We ran HSE06 on NaCuP6O16 (C2/m) (remark: doubtful: the cell and its end members may not have kept one structure) and found that its ΔE_mix vs. C2/m NaP3O8 and C2/m CuP3O8 is 12.94 meV per atom.